Calculations on a 2D sheet of SnCuO$_2$ in P4mm, no. 99 (1L) with DFT (LDA) (remark: doubtful: it includes the strain energy of another functional's geometry) yield a ΔE$_f$ of -1.0 eV/atom.
Calculations on a sheet of 3R-ZrCl2 in R3m (5 layers) with PBE+D3(BJ) yield a theoretical E$_g$ of 0.8 eV.
With DFT (r2SCAN), we obtain for NiCoV$_2$SiGe in I2$_1$2$_1$2$_1$, no. 24 a largest on-site spin moment of 0.616 μB.
Calculations on a neutral C-on-N antisite in Ti2CN in R-3m (28-atom cell, from the pure elements) with MACE-MPA-0 (machine-learned potential) yield an energy of formation of 1.9 eV.
With DFT-PBE, we obtain for neutral antisite Ta on the Ti sublattice in TiTaC$_2$ in P4/mmm, no. 123 (32-atom simulation cell) a D(E) averaged from about 0.4 eV below to about 0.4 eV above E$_F$ of 0.304 states/eV per atom.
Calculations on a 2D sheet of GaBiCS in R3m, no. 160 (3L) with PBE+D4 (remark: doubtful) yield an ionization potential (IP) of 6.2 eV.
With DFT (LDA), we obtain for neutral antisite Sb on the Ge sublattice in GeBiSbS$_4$ in R3m, no. 160 (supercell size: 28 atoms, reference: pure elements) (remark: doubtful: it includes the strain energy of another functional's geometry) an energy of formation of 0.0 eV.
With DFT-PBEsol, we obtain for a neutral Ti-site vacancy in TiSi in Cmmm, no. 65 (+0.8% biaxial (010) strain, 32-atom supercell, Si-rich conditions) an energy of formation of 0.3 eV.